DFT (PBE) predicts that CrAl3O6 (space group #146) (remark: doubtful) has an orientationally averaged effective hole mass (harmonic average) of 5.745 m₀.